Q: What does r2SCAN+rVV10 give for AgInSn2As4 in I-4, tetragonal?
A: The ρ_calc is 5.73 g/cm³, the E_hull (compound itself excluded from the hull) is 22 meV/atom, the cohesive energy is 3.24 eV per atom and the density of states at the Fermi energy is 0.00 per eV per atom.

Q: What does HSE give for Ac5Ge8 in C2/c, monoclinic?
A: The ρ_calc is 7.83 g/cm³ and the E_hull (compound itself excluded from the hull) is 7 meV/atom.

Q: What does r2SCAN+U give for Ti2GeO3 in P4/mmm, tetragonal?
A: The ρ_calc is 4.63 g/cm³, the E_hull (compound itself excluded from the hull) is 353 meV/atom and the density of states at the Fermi energy is 0.43 per eV per atom.

Task: estimate the r²SCAN result for Ga3Ge2 in R-3m, rhombohedral.
Answer: ρ_calc 5.50 g/cm³, E_hull (compound itself excluded from the hull) 48 meV/atom, cohesive energy 3.21 eV per atom and density of states at the Fermi energy 0.15 per eV per atom